Simulation summary

HSE06 run on LiMgZnBeScSe₅ (space group #6) finished: calculated least direct gap = 2.19 eV
r²SCAN run on SnAs₂O₆ (space group #162) finished: magnetic moment = 0.0 μB/atom
r²SCAN run on Ca₆Te₂O₁₃ (space group #1) finished: magnetic moment = 0.0 μB/atom
PBEsol run on anosovite-type Ta₃N₅ finished: calculated least direct gap = 1.42 eV
r²SCAN run on Ti₄Co₇Ge (space group #164) finished: bulk modulus = 175 GPa
r²SCAN run on Sc₆Nb₃C₈ (space group #162) finished: formation energy = -0.7 eV/atom
a search for hops corrected in HSE06 (with a learned potential, which alone relaxed some or all structures) run on FeAsO₄ (space group #63), ion: H, by: interstitial, directions: 1 finished: migration barrier for interstitial H along the easiest path, by HSE06 = 0.17 eV
r2SCAN+U+rVV10 run on PbTi2Si2O(PO4)6 (space group R-3) finished: volume = 14 Å³/atom